Calculated properties

compound & system & method & remark & shortest Ru–Ru bond length [Å] & longest Ru–Ru bond length [Å] & Ru(surface)-O(adsorbate) bond distance [Å] \\
\hline
bare Ru(0001) surface & surface Ru atom (bonded to 9 Ru, and to O of the adsorbate; level with the adsorbate-free surface's top heavy atom) beside the adsorbed product of the step MoO2Cl* → MoO2* + Cl* (earlier: MoO2Cl2 dissociates at its bond to Cl), 0.99 nm⁻² coverage & r2SCAN+rVV10 & the product may have lower forms & 2.57 & 2.83 & 2.06 \\